DFT results

| crystal | space group | method | result |
|---|---|---|---|
| BiSn₂Ga | I4̄2d | r2SCAN+rVV10 | ρ 6.42 g/cm³; energy relative to the most stable decomposition products 52 meV atom⁻¹; energy of cohesion 3.05 eV atom⁻¹; DOS at the Fermi level 0.08 per eV per atom |
| V₂TiO₇ | C2/c | r2SCAN+U | ρ 4.21 g/cm³; energy relative to the most stable decomposition products 55 meV atom⁻¹ |
| NiLa₂P₂ | P6₃/mmc | r2SCAN | average volume per atom 22.5 Å³ per atom |
| YTlTe₂ | R3̄m | r2SCAN | average volume per atom 35.0 Å³ per atom |